DFT results

formula & symmetry & case & theory & remark & result \\
\hline
Hf$_x$Ti$_{1-x}$Se$_2$ (x = 0.259) & P$\bar{3}$m1 & configurationally random alloy & r²SCAN+rVV10 & - & avg. NN spacing (Hf–Se) 2.64 Å; avg. NN spacing (Ti–Se) 2.56 Å \\
Rb$_3$PdH$_5$ & P4/mbm & Pd vacancy defect & HSE06 & - & (2+/0) charge transition level above the VBM 1.98 eV; (2+/0) charge transition level below the CBM 1.82 eV; (0/2−) charge transition level above the VBM 3.36 eV; (0/2−) charge transition level below the CBM 0.45 eV \\
Th$_2$Tl (110) surface & I4/mcm & terminated by half a layer of Th over 2 Th & r2SCAN & - & workfunction 3.15 eV \\
La$_2$NiCuGe$_4$ (100) surface & Amm2 & terminated by LaCuGe$_2$ over LaNiGe$_2$ & r2SCAN & - & workfunction 3.74 eV \\
hexagonal La2O3 & P-3m1 & N on O's site next to a vacancy of O & r2SCAN & a level of N_O–v_O may be missing & minimum computed energy of the pair at 4.56 Å relative to the pair at its shortest separation (total charge +1) 0.11 eV; minimum computed energy of the pair at 5.04 Å relative to the pair at its shortest separation (total charge +1) 0.02 eV \\
MgSn(BO$_3$)$_2$ & R$\bar{3}$ & Si atom occupying a B lattice site, growth conditions giving the lowest defect formation energy & r²SCAN with HSE06 band edges & - & formation energy at the VBM for charge state +1 -1.29 eV; formation energy at the VBM for charge state 0 3.17 eV; formation energy at the VBM for charge state -1 8.82 eV \\
CuInW$_2$O$_8$ & C2/c & self-trapped electron polaron & r2SCAN & no self-trapped carrier was found & polaron binding energy 0.00 eV \\
BaCr2O7 & C2/c & (010) surface, ending in 2 O over 4 O, 2 O and 2 Cr and, on the other side, ending in 2 O over 2 O and Cr2O2 & r2SCAN & - & surface energy γ̄ (mean of top and bottom surfaces) 0.32 J m⁻²; offset of occupied surface levels above the VB edge 0.69 eV; mean tensile surface stress τ (in-plane average) 0.3 N/m \\
parakeldyshite (Na$_2$ZrSi$_2$O$_7$) & P$\bar{1}$ & (110) facet, terminated by O over Na & r2SCAN & - & surface relaxation Δz of the outer O atoms (relative to the slab center, outward positive) -0.06 Å \\
CsNaMoO$_4$·2H$_2$O (010) surface & P2$_1$2$_1$2$_1$ & terminated by half a layer of O over H, half a layer of O and MoOH & r2SCAN & - & surface energy γ 0.36 J m⁻² \\
BiSnBS$_4$ & P2$_1$ & - & r²SCAN+rVV10 with HSE06 band edges & - & p-type Fermi-level pinning energy relative to the valence band maximum 0.66 eV; E$_C$ − E$_F$ at the n-type dopability limit 0.91 eV \\
BiSbTe$_3$ & R3m & Sn atom occupying a Bi lattice site, growth conditions giving the lowest defect formation energy & r²SCAN+rVV10 with HSE06 band edges & - & formation energy at the VBM for charge state 0 0.25 eV; formation energy at the VBM for charge state -1 0.26 eV \\
Sr(OH)2 & Pnma & H vacancy, site 4c at 0.41 0.25 0.19 & r²SCAN with HSE06 band edges & - & ZPL position for electron capture by a center of charge 0 3.55 eV; relaxation energy E$_{rel}$ (electron capture, initial charge 0) 1.47 eV; average phonon energy ⟨ħω⟩ for electron trapping at a defect of charge 0 53 meV; lower bound on the electron–phonon coupling strength (Huang–Rhys S) for electron capture at defect charge 0 27.8; classical energy barrier to non-radiative electron capture by the defect in charge state 0 0.74 eV; emission peak energy for radiative electron capture in charge state 0 2.08 eV \\
AlVO4 & C2/m & Si on Al's site & r²SCAN with HSE06 band edges & further charges may be stable & emission linewidth at room temperature for hole capture by the 0 charge state 0.62 eV \\
Cu$_2$CdGeSe$_2$S$_2$ & Fmm2 & Se vacancy defect, growth conditions giving the lowest defect formation energy & r²SCAN with HSE06 band edges & further charges may be stable & formation energy at the VBM for charge state 0 1.31 eV \\
HfO2 & Pca21 & La on Hf's site next to Y on Hf's site & HSE06 & the host may rearrange around La_Hf–Y_Hf(+1) & total magnetisation (charge state +1) 1 Bohr magnetons \\
PrAuSn (0001) surface & P6$_3$/mmc & terminated by half a layer of Pr over AuSn & r2SCAN & - & surface relaxation Δz of the outer Pr atoms (relative to the slab center, outward positive) -0.43 Å \\
In(SeO3)(OH) & P-1 & Ni on In's site, site 2i at 0.11 0.02 0.19 & r²SCAN with HSE06 band edges & further charges may be stable & number of unpaired spins in charge state +1 0.00; number of unpaired spins in charge state 0 1; number of unpaired spins in charge state -1 2 \\
HfS2 & R-3m & (0001) surface, ending in S over Hf, from the bulk band edges & r²SCAN+rVV10 & - & valence band maximum below the vacuum level 6.59 eV \\
EuSi$_2$O$_2$N$_2$ & P1 & - & r2SCAN & - & shortest Si–O bond length 1.61 Å; shortest Si–N bond length 1.72 Å; shortest Eu–O bond length 2.47 Å \\
W$_{1-x}$Nb$_x$ (x = 0.25) & Im$\bar{3}$m & configurationally random alloy & r2SCAN & - & ΔH$_f$ -0.05 eV atom⁻¹ \\
C$_4$H$_5$LiO$_2$ (100) surface & C2/c & terminated by H over HC, from the bulk band edges & HSE06 & - & valence band maximum below the vacuum level 6.19 eV \\
GdHCl2 & P63/mmc & - & HSE06 & - & computed monolayer energy gap 5.65 eV \\
Cu$_2$GeF$_8$ & C2/m & - & r²SCAN+rVV10 & - & energy cost of exfoliation per unit area (ΔE$_{exf}$) 21.8 meV/Å²; E$_{exfoliation}$ 71 meV per atom; exfoliation energy E$_{exf}$ with the layer frozen at its bulk geometry 26.3 meV/Å²; monolayer ionization energy 8.12 eV \\